{"formula": "TiRuRhTl", "sg": "F-43m", "xc": "DFT-HSE06", "calculated VBM–CBM gap [eV]": 0.0}
{"formula": "Zr2N2O", "sg": "I4/mmm", "xc": "RS-DDH", "calculated VBM–CBM gap [eV]": 2.9}
{"formula": "In3Sb2As", "sg": "I4/mmm", "case": "+0.8% uniaxial strain along [110]", "xc": "WC", "calculated VBM–CBM gap [eV]": 0.0}
{"formula": "LiSmS2", "sg": "P4/mmm", "xc": "DFT-HSE06", "remark": "doubtful", "calculated VBM–CBM gap [eV]": 1.0}